Calculated properties

Crystal; Symmetry; Method; Sc 3d partial density of states at the Fermi level per eV per Sc atom; In 5s partial density of states at the Fermi level per eV per In atom; In 5p partial density of states at the Fermi level per eV per In atom
ScMg2In; Amm2; r²SCAN; 1.16; 0.031; 0.24